tetragonal GeLi$_{2}$MgS$_{4}$ [I$\bar{4}$, tetragonal], Sb-on-Ge substitution (Sb$_\text{Ge}$), 1 out of 5
functional: r²SCAN+D3(BJ)-ATM
calculated width of the largest electronic gap close to E$_{F}$: 1.735 eV
calculated energy gap between occupied and unoccupied states: 0.574 eV

monoclinic O$_{8}$W$_{2}$Zr [C2/m, monoclinic]
functional: GW (G0W0 from r²SCAN)
photon energy at which the absorption coefficient reaches 10 μm⁻¹: 5.287 eV
R(589 nm): 10.86 %
refractive index at 589 nm: 1.983
k at 589 nm: 0.000
refractive index at 193 nm: 2.643
k at 193 nm: 0.983

monoclinic MgYZn$_{11}$ [C2/m, monoclinic], middle pair
functional: MACE-MPA-0 (machine-learned potential)
pair association energy (negative favors association): -0.010 eV

H2MnOCl2 [Pnma], (100) surface, 4.4 Å film
functional: PBEsol+U
remark: doubtful: it includes the strain energy of another functional's geometry
specific surface energy: 0.31 J m⁻²

monoclinic AcAs$_{2}$Li$_{3}$ [C2/m, monoclinic]
functional: HSE06
volumetric mass density: 5.412 g/cm3
average nearest-neighbor distance: 2.752 Å
avg. distance from As to its 4 NNs: 2.646 Å

tetragonal GeHf$_{4}$Sn [P4/mcc, tetragonal]
functional: r²SCAN+D3(BJ)-ATM
density of states within about 0.4 eV of the Fermi energy: 0.406 states/eV per atom

Ag2CuAl2 [R3m], (11-20) surface, 8.6 Å film
functional: r²SCAN+rVV10
remark: doubtful: it includes the strain energy of another functional's geometry
specific surface energy: 1.32 J m⁻²

rhombohedral Cd$_{3}$S$_{3}$TeZn [R3m, rhombohedral], (11$\bar{2}$0) surface, t$_{film}$ = 8.3 Å
functional: r²SCAN
E$_{vac}$ − E$_{CBM}$: 4.35 eV

triclinic As$_{2}$Au$_{3}$La [P$\bar{1}$, triclinic], (100) surface, t$_{film}$ = 8.4 Å
functional: r²SCAN
remark: doubtful: it includes the strain energy of another functional's geometry
specific surface energy: 0.62 J m⁻²

Sc2ZrZn, (110) film, about 9 Å thick (on the ordered crystal's own axes), with Y for the outermost Sc
functional: mTASK
density of states within about 0.2 eV of the Fermi energy: 0.859 states/eV per atom

CsClF [I4/mmm], (110) surface, 12.0 Å film
functional: PBEsol
IP: 6.00 eV

hexagonal Ag$_{8}$BaSrZn$_{2}$ [P$\bar{6}$m2, hexagonal]
functional: r²SCAN
Debye temperature Θ$_{D}$ from the average sound velocity: 207.9 K